At the rVV10 level, hexagonal ordered VSe1.5Te0.5 (P-6m2) (at the lattice parameters of Mo2Se3Te) (remark: without LO-TO splitting) shows a top optical phonon of 317 cm-1.
According to PET-MAD-S 1.6 (machine-learned potential), Sc2SbS (R3m) (remark: without LO-TO splitting) has a top optical phonon of 261 cm-1.
At the SevenNet-l3i5 (machine-learned potential) level, tetragonal Li4ZrS4 (I-42m) (remark: without LO-TO splitting) shows a top optical phonon of 443 cm-1.
At the PET-OMAD-S+D3(BJ) (machine-learned potential) level, Al2InGa2As5 (Cm) (+1.2% biaxial strain in the (010) plane) (remark: without LO-TO splitting) shows a top optical phonon of 355 cm-1.
According to r²SCAN, RhPdO2 (R-3m) (-3% uniaxial strain along [11-20]) (remark: without LO-TO splitting) has a top optical phonon of 675 cm-1. Experiment gives unstrained RhPdO2 (delafossite, R-3m) a highest zone-centre phonon of 664 cm⁻¹ (A1g, highest of Raman-active modes only, Raman scattering).
According to GGA-PBEsol, tetragonal YPdZnSi2 (I-4m2) (remark: without LO-TO splitting) has a top optical phonon of 472 cm-1.
According to HSE, cubic TaCu2In (Fm-3m) ((110) plane strained biaxially by +3%, remaining dimensions unchanged) (remark: without LO-TO splitting) has a top optical phonon of 170 cm-1.
At the GGA-PBEsol level, Sc3Zn (I4/mmm) (remark: without LO-TO splitting) shows a top optical phonon of 274 cm-1.
At the GGA-PBEsol level, monoclinic Al4BNPAs3 (Cm) (remark: without LO-TO splitting) shows a top optical phonon of 732 cm-1.
According to HSE06+D3, rhombohedral bismuth telluride (R-3m) (-3.6% axial strain along [1-100] at fixed cross-section) (remark: without LO-TO splitting) has a top optical phonon of 153 cm-1. Measurements on unstrained Bi2Te3 (R-3m) find a highest zone-centre phonon of 134 cm⁻¹ (single crystal, 298 K, A1g Raman mode, bulk, Raman spectroscopy).
According to GGA-PBEsol, tetragonal Mg2SnGeAs4 (I-4) (remark: without LO-TO splitting) has a top optical phonon of 291 cm-1.
At the GGA-PBEsol level, tetragonal SrPbWMoO8 (I-4) (remark: without LO-TO splitting) shows a top optical phonon of 908 cm-1.
At the r²SCAN level, cubic dicobalt silicide (Co2Si) (Fm-3m) (remark: without LO-TO splitting) shows a top optical phonon of 432 cm-1.
According to GGA-PBEsol, ScInN2 (Pmmn) (remark: without LO-TO splitting) has a top optical phonon of 567 cm-1.
At the GGA-PBEsol level, cubic Cs2NaAsCl6 (Fm-3m) (remark: without LO-TO splitting) shows a top optical phonon of 278 cm-1.
At the HSE level, cubic Co2LiSn (Fm-3m) (remark: doubtful: a missing or small moment may come from starting with too little spin, or none; without LO-TO splitting) shows a top optical phonon of 441 cm-1.
According to GGA-PBEsol, W2Nb3C5 (P-6m2) (remark: without LO-TO splitting) has a top optical phonon of 714 cm-1.
At the HSE level, tetragonal Tl2HgSiSe4 (I-42m) ([110]–[001] shear strain: +2.4%) (remark: without LO-TO splitting) shows a top optical phonon of 408 cm-1.
At the GGA-PBEsol level, Mg2Zn2S3Te (Amm2) (-3.6% uniaxial strain along [010], other dimensions held) (remark: without LO-TO splitting) shows a top optical phonon of 406 cm-1.
At the r²SCAN level, monoclinic ordered Rb0.75K0.25I2 (Cm) (remark: without LO-TO splitting) shows a top optical phonon of 151 cm-1.
At the r²SCAN level, MgZn4S3Se2 (R3m) (+3.6% uniaxial strain along [1-100]) (remark: without LO-TO splitting) shows a top optical phonon of 380 cm-1.
At the PET-OMat-S (machine-learned potential) level, orthorhombic K2TeS2 (Cmc21) (at the lattice parameters of Rb2TeS2) (remark: without LO-TO splitting) shows a top optical phonon of 325 cm-1.
At the GGA-PBEsol level, tetragonal KAgH2F4 (I422) (remark: without LO-TO splitting) shows a top optical phonon of 1507 cm-1.
According to GGA-PBEsol, rhombohedral PbSc2GeO6 (R3) (at the lattice parameters of PbSc2SnO6) (remark: without LO-TO splitting) has a top optical phonon of 621 cm-1.
At the PET-OMat-S (machine-learned potential) level, rhombohedral YNiGe2 (R-3m) (remark: without LO-TO splitting) shows a top optical phonon of 235 cm-1.
At the PET-MAD-S 1.6 (machine-learned potential) level, trigonal KAgHfF6 (P312) (remark: without LO-TO splitting) shows a top optical phonon of 573 cm-1.
At the GGA-PBEsol level, monoclinic Ba2V3O9 (P21) (uniaxial [001] strain of +2.25%) (remark: without LO-TO splitting) shows a top optical phonon of 906 cm-1.
According to r²SCAN, Ag2ZnSiS4 (Pmn21) (-2% biaxial strain in the (001) plane) (remark: without LO-TO splitting) has a top optical phonon of 536 cm-1.
According to r²SCAN, monoclinic K2SnHfSe4 (P2/m) ([100]–[010] shear strain: +1.12%) (remark: without LO-TO splitting) has a top optical phonon of 184 cm-1.
At the r²SCAN level, tetragonal SrAgPO4 (I-4) (at the lattice parameters of CaAgPO4) (remark: without LO-TO splitting) shows a top optical phonon of 1044 cm-1.
At the PET-OMAD-S (machine-learned potential) level, rhombohedral ordered Sn0.375Si0.125Ge0.5 (R3m) (remark: without LO-TO splitting) shows a top optical phonon of 361 cm-1.
According to PET-OMat-S (machine-learned potential), trigonal ZrNiAuAl (P-3m1) (remark: without LO-TO splitting) has a top optical phonon of 302 cm-1.